At the GGA-PBEsol level, HfZnGa₂ in P4/mmm, no. 123 shows a Debye temperature from elastic constants of 345.7 K. According to PET-MAD-S 1.6+D3(BJ) (machine-learned potential), PbHg₂ZnS₄ in Pmm2, no. 25 (remark: doubtful: it relaxed to a cell whose proportions differ from the given one's by over 8%) has a Debye temperature from elastic constants of 132.8 K. At the MACE-MPA-0 (machine-learned potential) level, Ta₂GeP in Pc, no. 7 shows a Debye temperature from elastic constants of 366.3 K. According to PBE0, GaBiS3 in P21/m has a Debye temperature from elastic constants of 220.5 K.